wurtzite AlN:C,O (2.08% C and 2.08% O on an anion-site basis), σ = 0, Al48CN46O supercell | PBEsol | ε⊥^S (static, E ⊥ c): 8.26 | static k value along c at fixed strain: 10.42
wurtzite ZnO with Li on 8.33% of the cation sites and In on 8.33% of the cation sites, stress-free, one quasi-random Zn40Li4In4O48 cell | PBEsol (remark: not checked against measurements; the gap is narrow, which makes responses unsure) | ε⊥^S (static, E ⊥ c): 10.58 | static k value along c at fixed strain: 12.34